Computed values

crystal & system & theory & remark & E$_{sol}$ (vs. free gas, < 0 if bound) [eV] & E$_{sol}$(with ZPE) − E$_{sol}$(without ZPE) [eV] \\
\hline
low-density a-SiO$_{2}$ & one H2O molecule, deepest energy well in a single cell, centered 3.02 Å from the closest atom of the undisturbed matrix, with a closest contact of 2.21 Å between H and O & r2SCAN+rVV10 & not checked against measurements; the glass is a bond-switching model & -0.50 & 0.07 \\